DFT results

the aqueous oxidation of the Si-H bond of SiH2(GeH3)-H (a cluster model of SiGe) by peracetic acid with HF (3 further explicit waters, etchant at 1 mol/L, its parts already together, multistep oxidation) was studied in ωB97M-V/SMD//B3LYP-D4 (remark: this method missed its lab check), where its electronic complexation energy (reactant complex minus separated reactants) equals -21.1 kJ/mol, its ΔEel(separated reactants → intermediate adduct) equals 55.7 kJ/mol, its Eel(TS2) − Eel(separated reactants) for H-O bond formation and Si-H and O-O bond cleavage equals 93.2 kJ/mol and its E_elec(PC) rel. to isolated reactants equals -456.5 kJ/mol.
Within ωB97M-V/SMD//B3LYP-D4, the aqueous cleavage of the Si-Si bond of SiH(OSiH3)2-SiH3 (a cluster model of silicon's native oxide) by acid hydrolysis with H3O⁺ (3 further explicit waters, etchant at 1 mol/L, direct path with no adduct) (remark: this method missed its lab check; probably too high, as the hydronium must stay beside the bond) is found to have an electronic complexation energy (reactant complex minus separated reactants) of -27.6 kJ/mol, an electronic energy of the transition state relative to the separated reactants (Si-O forms, Si-Si breaks and 2 H transfers) of 92.0 kJ/mol and an E_elec(PC) rel. to isolated reactants of -139.9 kJ/mol.
the Si-N bond-breaking reaction in wet etching of silicon nitride by aqueous H₃PO₄ plus H₃O⁺ (cluster model Si(NHSiH₃)₂(NH₂)-NHSiH₃) (3 further explicit waters, etchant at 1 mol/L, its parts already together, associative path) was studied in ωB97M-V/SMD//B3LYP-D4 (remark: this method missed its lab check), where its electronic complexation energy (reactant complex minus separated reactants) equals -97.8 kJ/mol, its electronic energy ΔE of the first TS (formation of the silicon-oxygen bond) with the isolated reactants as zero equals -84.8 kJ/mol, its electronic energy of adduct IM1 with respect to the separated reactants equals -110.5 kJ/mol, its electronic energy of the second saddle point (H transfer) relative to the separated-reactant asymptote equals -108.4 kJ/mol, its electronic energy ΔE of intermediate 2 (adduct) referenced to the free reactants equals -136.9 kJ/mol and its electronic energy of the silicon–nitrogen bond cleavage transition state (TS3) referenced to the infinitely separated reactants equals -119.9 kJ/mol.
the aqueous cleavage of the Ti-O bond of Ti(OH)2F-OTi(OH)3 (a cluster model of TiO2) by acid hydrolysis with H3O⁺ (3 further explicit waters, etchant at 1 mol/L, hydrolysis) was studied in ωB97M-V/SMD//B3LYP-D4 (remark: this method missed its lab check; includes the metal's uptake of water; the metal may hold too few waters; forms with a further bridge, which can be much lower, were left out), where its electronic complexation energy (reactant complex minus separated reactants) equals -114.9 kJ/mol, its relative electronic energy of the Ti–O cleavage transition state (separated reactants as zero) equals -69.7 kJ/mol and its E_elec(PC) rel. to isolated reactants equals -72.9 kJ/mol.
Si-H scission in the SiGe cluster model SiH(GeH₃)₂-H by H2O, assisted by NH₃, in water (3 further explicit waters, etchant at 1 mol/L, associative path) was studied in ωB97M-V/SMD//B3LYP-D4 (remark: this method missed its lab check), where its electronic complexation energy (reactant complex minus separated reactants) equals -26.8 kJ/mol, its relative electronic energy of TS1 (Si–O formation and H transfer, separated reactants set to zero) equals 18.9 kJ/mol, its electronic energy of adduct IM1 with respect to the separated reactants equals 0.6 kJ/mol, its electronic energy of the bond-cleaved second intermediate (new substituent at the center) measured from the reactants at infinite separation equals 44.5 kJ/mol, its electronic energy of the hydrogen-transfer transition state (TS3) referenced to the infinitely separated reactants equals 50.1 kJ/mol and its E_elec(PC) rel. to isolated reactants equals -58.1 kJ/mol.
Within ωB97M-V/SMD//B3LYP-D4, Si–N bond scission by NH₄⁺/HF₂⁻ in water for the Si(NH₂)F₂-N(SiH₃)₂ cluster model of silicon nitride (3 further explicit waters, etchant at 1 mol/L, its parts already together, associative path) (remark: this method missed its lab check) is found to have an electronic complexation energy (reactant complex minus separated reactants) of -26.2 kJ/mol, a relative electronic energy of TS1 (Si–F formation and H transfer, separated reactants set to zero) of -30.9 kJ/mol, an electronic energy of adduct IM1 with respect to the separated reactants of -70.9 kJ/mol, an electronic energy of the second saddle point (H transfer) relative to the separated-reactant asymptote of -59.8 kJ/mol, an electronic energy ΔE of intermediate 2 (adduct) referenced to the free reactants of -107.3 kJ/mol and an electronic energy change from the separated reactants to the third transition state, in which a new Si–F bond is formed of -93.3 kJ/mol.
the Ge(GeH₃)₃-H + H₂SO₅ reaction (Ge–H oxidation, aqueous, Ge cluster model) (3 further explicit waters, etchant at 1 mol/L, its parts already together, one-step oxidation) was studied in ωB97M-V/SMD//B3LYP-D4 (remark: this method missed its lab check), where its electronic complexation energy (reactant complex minus separated reactants) equals -26.1 kJ/mol and its E_elec(PC) rel. to isolated reactants equals -431.4 kJ/mol.
the aqueous oxidation of the Si-H bond of SiH(SiH3)(OH)-H (a cluster model of silicon) by H2O2 (3 further explicit waters, etchant at 1 mol/L, multistep oxidation) was studied in ωB97M-V/SMD//B3LYP-D4 (remark: this method missed its lab check), where its electronic complexation energy (reactant complex minus separated reactants) equals -32.0 kJ/mol, its relative electronic energy of TS1 (Si–O formation and H transfer, separated reactants set to zero) equals 19.1 kJ/mol, its ΔEel(separated reactants → intermediate adduct) equals 18.6 kJ/mol, its second-TS electronic energy referenced to the separated reactants, H-O forms, Si-H breaks, O-O breaks and H transfer equals 69.7 kJ/mol and its E_elec(PC) rel. to isolated reactants equals -487.6 kJ/mol.